Simulation summary

[r²SCAN+rVV10] Ba₃SrC₆(22̄1) slab (P1̄): surface energy per unit area = 0.68 J m⁻²
[DFT (r2SCAN)] Re₂GaAlSi₂(001) slab (P4mm) (remark: may be polar): surface energy per unit area = 2.02 J m⁻²
[DFT (r2SCAN)] Sc5Ge4 (Pnma), (010) surface: surface energy per unit area = 1.22 J m⁻²
[r²SCAN+rVV10] Cs₅RbPtTe₂(051) slab (Amm2) (remark: perhaps lowered by a distortion): surface energy per unit area = 0.38 J m⁻²
[DFT (r2SCAN)] Ca₇Ag₂₄CuF₄₈(110) slab (Cmm2): surface energy per unit area = 0.44 J m⁻²
[r²SCAN+rVV10] Rh₄AgIn₅(100) slab (P4/m): surface energy per unit area = 1.37 J m⁻²
[DFT (PBEsol)] Ti₃C(101̄2) slab (P3̄m1): surface energy per unit area = 2.26 J m⁻²
[DFT (r2SCAN)] YNb₃Se₆(0001) slab (P6₃22): surface energy per unit area = 0.91 J m⁻²
[r²SCAN+rVV10] Cd6ZnSb2Te4 (C2/c), (001) surface: surface energy per unit area = 0.42 J m⁻²
[DFT (r2SCAN)] NiPt₂(012) slab (Pnma): surface energy per unit area = 1.87 J m⁻²
[r²SCAN+D4] LuGeSe₃(101) slab (P2₁/c): surface energy per unit area = 0.24 J m⁻²
[DFT (r2SCAN)] K₂(NO₂)(NO₃) (P1̄), (012) surface: surface energy per unit area = 0.17 J m⁻²
[DFT (r2SCAN)] SrMgCdP₂(001) slab (P2₁/m): surface energy per unit area = 0.66 J m⁻²
[DFT (r2SCAN)] dysprosium orthoborate(101̄4) slab (R3̄c): surface energy per unit area = 0.91 J m⁻²
[DFT (r2SCAN)] In₃Al₅O₁₂(100) slab (Ia3̄d): surface energy per unit area = 1.73 J m⁻²
[DFT (r2SCAN)] Ni₇GeN(001) slab (Pmma): surface energy per unit area = 0.42 J m⁻²
[DFT (r2SCAN)] Ba3Lu2O6 (I4/mmm), (102) surface: surface energy per unit area = 0.81 J m⁻²
[DFT (r2SCAN)] LaNiInH₂(100) slab (Amm2), spin-paired calculation: surface energy per unit area = 0.83 J m⁻²
[r²SCAN+rVV10] Co₂Zr₂₅Br₄₈(101̄1) slab (R3m): surface energy per unit area = 0.54 J m⁻²
[DFT (r2SCAN)] YCo₂P₂(001) slab (I4/mmm): surface energy per unit area = 1.51 J m⁻²
[DFT (r2SCAN)] Na2Sn(OH)6 (R-3), (0001) surface: surface energy per unit area = 0.19 J m⁻²
[r²SCAN+rVV10] Zn₃Se₂S(133̄) slab (Cc): surface energy per unit area = 0.60 J m⁻²
[DFT (r2SCAN)] KPt4Si4 (I422), (001) surface: surface energy per unit area = 0.64 J m⁻²
[DFT (r2SCAN)] ZrIr (Cmcm), (151) surface: surface energy per unit area = 1.90 J m⁻²